Within DFT-PBEsol, Hg2PBr (R3m) (on the lattice of Hg2PCl) is found to have a mean distance to the nearest neighbour of 2.536 Å and a mean distance from the Br site to its 4 nearest neighbours of 2.902 Å.
ordered W0.5Mo0.5O3 (No. 6) (uniaxial [010] strain of +2.4%, laterally clamped) was studied in rVV10, where its mean distance to the nearest neighbour equals 1.800 Å, its shortest distance from Mo to its first shell of neighbours equals 1.685 Å and its longest distance from Mo to its first shell of neighbours equals 2.129 Å.
LiAg7 (No. 225) ([001], [110] shear strain component = +3%) was studied in DFT (LDA), where its mean distance to the nearest neighbour equals 2.785 Å, its shortest distance from Ag to its first shell of neighbours equals 2.785 Å and its longest distance from Ag to its first shell of neighbours equals 2.844 Å.
Within DFT-PBE, CuZnS2 (No. 26) (uniaxial [100] strain of -2.25%, laterally clamped) is found to have a mean distance to the nearest neighbour of 2.274 Å, a shortest distance from S to its first shell of neighbours of 2.259 Å and a longest distance from S to its first shell of neighbours of 2.336 Å.
ordered GaTe0.5S0.5 (No. 69) (fixed Al2TeS cell) was studied in DFT-r2SCAN, where its mean distance to the nearest neighbour equals 2.586 Å and its mean distance from the Ga site to its first shell of neighbours equals 3.176 Å.
Mg3Cd3S5Se (No. 156) ([1-100], [11-20] shear strain component = +4.5%) was studied in DFT-PBE, where its mean distance to the nearest neighbour equals 2.513 Å, its shortest distance from Mg to its first shell of neighbours equals 2.461 Å and its longest distance from Mg to its first shell of neighbours equals 2.598 Å.
Within DFT-PBE, In3Ga2AlN6 (Cm) (+1.2% shear strain between [001] and [010]) is found to have a mean distance to the nearest neighbour of 2.012 Å, a shortest distance from Al to its first shell of neighbours of 1.920 Å and a longest distance from Al to its first shell of neighbours of 1.990 Å.
Within DFT-PBE, a sheet of ZrSn2SSe5 (fixed TiSn2SSe5 cell) is found to have a mean distance to the nearest neighbour of 2.660 Å, a height between the outermost atoms of 3.401 Å and a mean distance from the Zr site to its 6 nearest neighbours of 2.707 Å.
TiMo3Al2C2 (P3m1) (+2% uniaxial strain along [0001], other dimensions held) was studied in DFT-PBEsol, where its mean distance to the nearest neighbour equals 2.272 Å, its shortest distance from Mo to its first shell of neighbours equals 2.104 Å and its longest distance from Mo to its first shell of neighbours equals 2.109 Å.
Within DFT-PBEsol, RuNiGe4 (R-3m) (on the lattice of RuNiSi4) is found to have a mean distance to the nearest neighbour of 2.354 Å and a mean distance from the Ge site to its 10 nearest neighbours of 2.611 Å.
Within DFT-PBEsol, NbCo3 (Pm-3m) (on the lattice of NbZn3) is found to have a mean distance to the nearest neighbour of 2.742 Å and a mean distance from the Co site to its 12 nearest neighbours of 2.742 Å.
SrAl4 (No. 139) (+3% biaxial strain in (110), no Poisson relaxation) was studied in DFT-PBEsol, where its mean distance to the nearest neighbour equals 2.840 Å, its shortest distance from Al to its first shell of neighbours equals 2.683 Å and its longest distance from Al to its first shell of neighbours equals 2.719 Å.